When triclinic PtTeCl2 (P-1) is calculated with rev-vdW-DF2 (remark: doubtful), the m_e* is 0.41 m_0.
When Ag2GeCdCl6 (R3) is calculated with PBEsol, the hole effective mass (harmonic mean over directions) is 1.505 m_0, the isotropic shear modulus μ (Hill approximation) is 9.20 GPa, the modulus of elasticity (Hill average) is 25.97 GPa, the elastic constant C11 is 64.63 GPa and the elastic constant C12 is 45.06 GPa.
We ran r²SCAN+SOC on tetragonal HgZn2LaSi (I4mm) and found that its density of electronic states g(E) within roughly 0.2 eV on either side of the Fermi level is 0.250 states/eV per atom.
When tetragonal ZnPd2V (P4/mmm) is calculated with RPA@r²SCAN, the formation energy from the elements is -0.43 eV atom⁻¹.
When orthorhombic AgMgCsS2 (Cmme) (-3% biaxial strain parallel to (010)) is calculated with PBEsol, the cell volume per atom is 25.4 Å³ per atom.
When tetragonal SnNbTiHf (P4mm) is calculated with RPA@r²SCAN, the formation energy from the elements is -0.29 eV atom⁻¹.
When hexagonal ordered Mg0.5Zn1.5Pd (P6/mmm) is calculated with r²SCAN+SOC, the cell volume per atom is 16.0 Å³ per atom.
We ran r²SCAN on rhombohedral CdCaC2N4 (R-3m) ((2,2) superlattice) and found that its mass per unit volume is 3.470 g/cm³, its ⟨d_NN⟩ is 1.527 Å, its unit-cell parameter a is 3.622 Å, its c-axis length is 58.78 Å, its average bond length from Cd to its 6 closest atoms is 2.399 Å and its average bond length from Ca to its 6 closest atoms is 2.443 Å.